r2SCAN+rVV10 run on (0001) surface of GaN with three quarters of the outermost gallium atoms bonded to OH and the remainder to H2O, band of the O-H stretch of hydrogen-bonded OH bonded to Ga (one mode per cell), cell area 1.0 nm² (remark: the slab has an unscreened polarization field) finished: mean length of the stretching bonds = 0.972 Å, Cartesian force constant between the bond's two atoms (along the bond) = 45.8 eV/Å², hydrogen-bond length from H to O = 2.16 Å
DFT-HSE06 run on model 2 of the SiO2/Si(001) interface, Si atom (bonded to 1 F at 1.58 Å and 3 O at 1.60 to 1.62 Å; bonded to the added F; 2.5 Å into the amorphous SiO2 from the interface) at an O vacancy with added 2 F (charge 0; 0.4 Å into the amorphous SiO2 from the interface) in a stack (remark: one small model of the interface) finished: intrinsic-atomic-orbital (IAO) charge of Si (ground state) = 1.89 e
DFT-r2SCAN run on amorphous multicomponent oxide with In, Ga and Zn cations in a mole ratio of 1:3:2, O atom (bonded to 2 Ga and 1 Zn; 3.15 Å from the defect) at an O vacancy holding one H (charge +1; as H on metal; the missing O was bonded to 3 Ga; nearest metals Ga at 1.7 Å, Ga at 2.0 Å, Ga at 2.2 Å, Ga at 3.5 Å and Ga at 3.5 Å) (remark: not checked against measurements; a learned potential made the glass; without the cell's charged background, about 0.2 eV higher per unit of positive charge; with the core hole its sign may differ) finished: initial-state O 1s binding-energy shift (relative to its element's mean in the defect-free film) = -0.10 eV, initial-state O 1s binding-energy shift (relative to the same atom without the defect) = 0.12 eV
rev-vdW-DF2 run on reaction Ti(N(CH3)2)3(Cp)* + H* → Ti(N(CH3)2)3* + CpH* on Al-terminated γ-TiAl(110) (remark: this method missed its lab check; the program warned about an electronic state; only an estimate, as no saddle converged) finished: activation barrier from the separately adsorbed reactants = 1.85 eV
B2GP-PLYP-D3(BJ)//ωB97X-D3(BJ) run on gas-phase ion-pair formation e⁻ + Cp → C5H4⁺ (SMILES [C]1C=CC=C1) + H⁻ + e⁻, parent molecule: cyclopentadienyl radical (remark: not checked against measurements) finished: thermochemical threshold energy at 0 K = 12.70 eV
r2SCAN + Boltzmann transport with a constant mean free path run on α-WB (I4_1/amd), crystal structure from r2SCAN (remark: not checked against measurements) finished: transverse orbital magnetoresistance Δρ/ρ (averaged over three axes, with field times mean free path at 100 T nm) = 1.2 %, transverse orbital magnetoresistance Δρ/ρ (averaged over three axes, with field times mean free path at 1000 T nm) = 36 %, longitudinal orbital magnetoresistance Δρ/ρ (averaged over three axes, with field times mean free path at 100 T nm) = 0.62 %, longitudinal orbital magnetoresistance Δρ/ρ (averaged over three axes, with field times mean free path at 1000 T nm) = 19 %
LC-ωPBE-D3(BJ)/SMD//B3LYP-D4 run on aqueous cleavage of the As-O bond of As(OH)2-OAs(OH)2 (a cluster model of the native oxide of a III-V compound of As) by HF, 3 added explicit waters, c(etchant) = 1 mol/L, associative path instead of the lowest path located (remark: this method missed its lab check) finished: Gibbs energy barrier at 25 °C (largest rise from the reactants or any minimum reached first) = 77.9 kJ/mol
B2GP-PLYP-D3(BJ)//ωB97X-D3(BJ) run on the gas-phase dissociative ionization e⁻ + RhO → Rh⁺ + O + 2 e⁻ (remark: not checked against measurements; an atom's spin-orbit lowering may be too small) finished: thermochemical threshold energy at 0 K = 11.66 eV
HSE06+D3(BJ)//r2SCAN+rVV10 run on Ru_2/Si(100)-(2×1) with each dimer capped by one NH2 and one H, all NH2 groups lying along one side of the row, best structure found, including reacted configurations (remark: the same calculation in r2SCAN+rVV10 missed its lab check; an atom lies within the surface; it reacts with the surface, and a lower structure may well be missing; the program warned about an electronic state) finished: binding energy per atom against free atoms (positive if bound) = 4.59 eV
HISS run on non-defect O atom near the interface of a-InGaZnO4 with an a-SiO2 overlayer, 1.5 Å into the amorphous SiO2 from interface 2, total charge +1, reaction: among the atoms of O-H, a step that breaks Ga-O, Zn-O, Zn-O and O-H and forms Ga-O and O-H (remark: one path at one site in one model; a more direct path may be much lower; an end point may not be fully relaxed; more than one step, with one saddle converged; the path dips below its start; not checked against measurements) finished: forward barrier = 1.20 eV
DFT-r2SCAN run on Nb-doped t-ZrO2 (P42/nmc) with 12.5% of cation sites substituted and 3.12% of cation sites vacant for charge compensation, cell and ions relaxed to zero stress, single Zr27Nb4O64 SQS cell (remark: the same calculation in r2SCAN+rVV10 missed its lab check) finished: energy relative to the polar Pca21 phase = 15.5 meV per formula unit
optB86b-vdW run on 3-layer stack of WSi2N4 in AbBcBbA CaAbAaC AbBcBbA stacking, sites labeled bottom to top, uppercase for anions and lowercase for cations (remark: not checked against measurements) finished: spacing between the facing atomic planes of layers 1 and 2 (from the bottom) = 2.989 Å, spacing between the facing atomic planes of layers 2 and 3 (from the bottom) = 2.989 Å